When TiTaCN(11-20) surface (space group R3m, #160) (thickness t = 4.6 Å) is calculated with DFT (r2SCAN), the vacuum work function is 3.82 eV.